O vacancy with added NH near the a-HfO2/a-InGa3Zn2O8 interface, in the amorphous InGa3Zn2O8, 0.7 Å away from interface 1 / HISS (remark: one site in one model; shallow levels aren't counted; the passivant doesn't stay bonded at the defect; includes a wider rearrangement of the stack) / stable charge state q at E_F = E_V (amorphous InGa3Zn2O8): 4 e / defect charge state with the Fermi level at the conduction band edge of amorphous InGa3Zn2O8: 0.00 e
an O vacancy with added NH near the interface of amorphous Al2O3 on amorphous InGa3Zn2O8, 0.7 Å into the amorphous Al2O3 from interface 1 / r2SCAN meta-GGA (remark: one site in one model; shallow levels aren't counted; includes a wider rearrangement of the stack) / stable charge state q at E_F = E_V (amorphous InGa3Zn2O8): 2 e / defect charge state with the Fermi level at the conduction band edge of amorphous InGa3Zn2O8: 0.00 e